DFT results

Task: estimate the RPBE//rev-vdW-DF2 result for the surface reaction CHCHCHCO_ads → CCHCHCO_ads + H_ads on single-crystal Ru(0001) (remark: not checked against measurements).
Answer: reaction energy E_rxn, non-interacting separate adsorbates -0.34 eV

Task: estimate the r2SCAN+rVV10//rev-vdW-DF2 result for the reaction CH3O* → HCHO* + H* on Mo(111) (remark: not checked against measurements).
Answer: reaction energy E_rxn, non-interacting separate adsorbates -0.19 eV